Computed values

formula, symmetry, system, theory, result
ZnCuNiSr, R3m, "Mn_Ni center, substituted fraction x = 1/8", r²SCAN, density of electronic states g(E) within roughly 0.4 eV on either side of the Fermi level 0.481 states/eV per atom; spin polarisation in the vicinity of the Fermi level -2.68 %; total spin moment per cell 4.055 μB; largest single-site spin moment (m_max) 3.983 μB
L12-ordered Pt₃Cr, -, "Pd_Cr center, 12.5% Pd-doped", HSE, density of electronic states g(E) within roughly 0.4 eV on either side of the Fermi level 0.840 states/eV per atom; spin polarisation in the vicinity of the Fermi level 21.30 %; total spin moment per cell 25.28 μB; largest single-site spin moment (m_max) 3.516 μB
Ga₃ZnIr₄Ca₂, P4̄m2, "Al_Ga center (5-fold site), 16.7% Al-doped", GGA-PBEsol, density of electronic states g(E) within roughly 0.4 eV on either side of the Fermi level 0.399 states/eV per atom
AgRhTe₄, P2/m, "V_Te⁰ center (3-fold site), simulation box of 24 atoms", HISS, density of electronic states g(E) within roughly 0.4 eV on either side of the Fermi level 0.279 states/eV per atom